First-principles data

When Sr₄Zn [I4/mmm] is calculated with PET-OMat-S (machine-learned potential), the Hill shear modulus is 9.04 GPa, the VRH Young's modulus is 22.40 GPa, the Poisson's ratio (Voigt–Reuss–Hill average) is 0.239, the longitudinal sound velocity vl (polycrystalline) is 2.914 km s⁻¹, the polycrystalline transverse sound velocity is 1.706 km s⁻¹ and the Debye temperature from elastic constants is 158.9 K.
When BaSrIrBiO6 [P1] is calculated with MACE-MPA-0 (machine-learned potential), the Hill shear modulus is 34.54 GPa, the VRH Young's modulus is 94.33 GPa, the highest Γ-point phonon frequency of the simulation cell is 582.9 cm^-1, the Poisson's ratio (Voigt–Reuss–Hill average) is 0.365, the longitudinal sound velocity vl (polycrystalline) is 4.552 km s⁻¹ and the polycrystalline transverse sound velocity is 2.096 km s⁻¹.
We ran PET-OMAD-S+D3(BJ) (machine-learned potential) on Rb₂NaIrBr₆ [P3̄m1] and found that its Hill shear modulus is 4.58 GPa, its VRH Young's modulus is 12.27 GPa, its C11 is 37.96 GPa, its C12 is 11.23 GPa, its C13 is 3.17 GPa and its C33 is 16.24 GPa.
We ran SevenNet-0 (machine-learned potential) on GdNiAl [P6̄2m] and found that its Hill shear modulus is 21.99 GPa, its VRH Young's modulus is 61.08 GPa, its C11 is 118.1 GPa, its C12 is 70.89 GPa, its C13 is 84.90 GPa and its C33 is 107.2 GPa.